DFT results

compound & system & theory & calculated band gap of the thin slab before the reaction step, including surface states [eV] & position of the slab's highest filled level prior to reaction, with the vacuum level set to zero [eV] & pre-reaction lowest unoccupied energy level of the slab with respect to vacuum [eV] & calculated energy gap E$_g$ of the thin slab with its surface states at the transition state [eV] & calculated bandgap of the thin slab with surface states in the adsorbed-product configuration [eV] \\
\hline
α-cristobalite SiO2(101) with 4.9 single silanols per nm² & etch step (*O)3GeF + HF(g) → (*O)2GeF2 + *OH (HF breaking the Ge-O back bond; Ge in place of the reacting Si atom), 1.63 nm² cell & HSE06-D3(BJ)//r²SCAN+rVV10 & 7.53 & -9.20 & -1.67 & 7.18 & 7.44 \\